DFT results

We ran r2SCAN on Ba₂Zn₂P₂O [C2/m] (300 K) and found that its κL is 3.0 W m⁻¹ K⁻¹, its kL (no isotope scattering) is 3.0 W m⁻¹ K⁻¹, its lattice thermal conductivity including grain-boundary scattering (100 nm grains) is 2.0 W m⁻¹ K⁻¹, its lattice thermal diffusivity (D_lat) is 1.7 mm²/s, its CV/V is 1.79 MJ/(m³ K) and its heat-capacity-weighted mean anharmonic linewidth relative to frequency (%) is 3.4.
We ran r2SCAN on Ba₂RhO₄ [I4₁/acd] (remark: may be too low, without LO-TO splitting) and found that its maximum phonon frequency is 610 cm⁻¹.
We ran r2SCAN on Y₃MnGaS₇ [P6₃] and found that its F_vib(50 K) is 37 meV per atom, its F_vib(100 K) is 34 meV per atom, its F_vib(200 K) is 18 meV per atom, its F_vib(298 K) is -8 meV per atom, its F_vib(600 K) is -129 meV per atom and its F_vib(1000 K) is -349 meV per atom.
When samarium monoaluminate (SmAlO₃) [Pnma] is calculated with r2SCAN, the position of the strongest infrared absorption band is 434 cm⁻¹, the absolute infrared intensity of the most intense band is 798 km/mol, the total infrared absorption intensity is 4320 km/mol and the maximum polar LO phonon wavenumber is 754 cm⁻¹.
When Cs₂Hg₃I₈·H₂O [Cm] is calculated with r2SCAN+rVV10 and r2SCAN (remark: signs depend on the cell's orientation), the piezoelectric strain coefficient d31 is 1.1 pC/N, the piezoelectric strain coefficient d32 is -4.6 pC/N, the piezoelectric strain coefficient d33 is 7.0 pC/N and the piezoelectric strain coefficient d35 is 0.6 pC/N.
When Ca2Pt3O8 [R-3m] is calculated with r2SCAN, the average ħω_LO is 62 meV.
We ran r2SCAN+U+rVV10 on TlCaCo₂Cl₈ [P-1] and found that its nearest-neighbour Co–Cl distance is 2.20 Å, its nearest-neighbour Ca–Cl distance is 2.72 Å and its nearest-neighbour Tl–Cl distance is 3.42 Å.
When electrons in Na₅Hf₂F₁₃ [C2/m] is calculated with r2SCAN with spin–orbit coupling, the S at carrier concentration 1e+18 cm⁻³ and T = 300 K is -434 uV/K, the S at carrier concentration 1e+19 cm⁻³ and T = 300 K is -240 uV/K, the S at carrier concentration 1e+20 cm⁻³ and T = 300 K is -90 uV/K and the S at carrier concentration 1e+21 cm⁻³ and T = 300 K is -88 uV/K.